We ran r²SCAN+U+rVV10 shifted to the HSE06 gap on the potassium vanadium bromide K$_{4}$VBr$_{6}$ (R$\bar{3}$c) and found that its photon energy hν at the 1 per micron onset of direct absorption is 4.26 eV, its computed optical absorption onset relative to E$_{g}$ is 0.05 eV, its photon energy hν at the 10 per micron onset of direct absorption is 5.78 eV, its α$_{direct}$ at λ = 589 nm is 0.00 per μm and its ideal PCE at 0.5 μm absorber thickness (direct transitions only) is 0.0 %.